When In₈W₇Se₁₅S₇ [R3] is calculated with r²SCANh, the net moment is 0.00 μB/atom.
We ran r²SCAN+rVV10 on PbCdI₄ [I4₁/a] and found that its net moment is 0.00 μB/atom.
We ran r²SCAN+rVV10 on ZnGaAlTeSe₃ [P1] and found that its net moment is 0.00 μB/atom.
When Ti4V2Ga2Ge4C3 [C2/c] is calculated with r2SCAN, the net moment is 0.00 μB/atom.
When Mn₄O₄(HF)₂(H₅O₂)(OH)₄F₅ [P1̄] is calculated with r²SCAN+rVV10, the net moment is 0.00 μB/atom.
We ran r²SCAN+rVV10 on SrMgSn2O6 [R3] and found that its net moment is 0.00 μB/atom.
When Ac₄PoTe₅ [Pmc2₁] is calculated with r²SCANh, the net moment is 0.00 μB/atom.
When Ba₂ScZrSn₂ [P4̄m2] is calculated with r²SCAN+rVV10, the net moment is 0.00 μB/atom.
When Pt₂NiAl [P4/mmm] is calculated with r2SCAN, the net moment is 0.21 μB/atom.
When BiGaS₃ [Ama2] is calculated with r²SCAN+rVV10, the net moment is 0.00 μB/atom.
We ran HSE06 on LiCu₃BeSi₂SeS₆ [Cc] and found that its net moment is 0.00 μB/atom.
We ran HSE06 on Li₂LaGeN₃ [C2/m] and found that its net moment is 0.00 μB/atom.
We ran r2SCAN on MgAlIO₆ [P4₂nm] and found that its net moment is 0.00 μB/atom.
When TaNb₂AuC₂S [P3m1] is calculated with r2SCAN, the net moment is 0.00 μB/atom.
We ran r²SCAN+rVV10 on CsHf₂₅C₂₀Sb₁₀ [C2/m] and found that its net moment is 0.00 μB/atom.
We ran r2SCAN on Pt₃CuAg₂ [P3̄m1] and found that its net moment is 0.00 μB/atom.